We ran r2SCAN with half a core hole on an O atom (neighbours Ga at 1.85 Å (which has 4 O), Ga at 1.99 Å (5 O), In at 2.23 Å (6 O), In at 2.47 Å (5 O); 3.33 Å from the defect) at an O vacancy (charge +2; the missing O was bonded to 2 Ga and 1 Zn; nearest metals Zn at 2.3 Å, Ga at 2.5 Å, Ga at 2.7 Å, In at 3.3 Å and Ga at 3.8 Å) in amorphous InGaZnO4 of low density (5.24 g/cm³) (1 eV broadening, energy scale calibrated to ZnO's measured peak) (remark: not checked against measurements; a learned potential made the glass; includes a lasting rearrangement of the glass) and found that its peak cross-section of the O K-edge absorption (1st of 3 peaks) is 0.95 Mb, its peak cross-section of the O K-edge absorption (2nd of 3 peaks) is 1.01 Mb and its peak cross-section of the O K-edge absorption (3rd of 3 peaks) is 0.97 Mb.